First-principles data

Ba3Si6N4O9 (P3), +1.5% biaxial strain in the (0001) plane by PBEsol -> E_strained − E_unstrained 3.724 meV/atom, average in-plane normal stress (+ tensile, − compressive) 3.007 GPa
CrTe₂, two-dimensional structure, ε_xx = +1.6%, other strain components zero, x ∥ shortest lattice vector by PBE -> DOS near E_F (about ±0.2 eV) 0.589 states/eV per atom, spin polarisation near the Fermi level 67.68 %, maximum site-projected spin moment 2.699 μ_B
VS₂, two-dimensional structure by PBE (remark: without LO-TO splitting) -> maximum zone-center phonon frequency (no LO-TO splitting) 423 cm⁻¹
PbHgSe₂ (P6̄m2, #187) by rVV10 -> calculated E_gap 0.00 eV